Simulation summary

compound	space group	case	theory	remark	density of states within about 0.2 eV of the Fermi energy [states/eV per atom]
Pb4HgSe5	No. 139	-	PBEsol	doubtful	0.078
TaS2	-	ultrathin sheet	LDA	-	0.728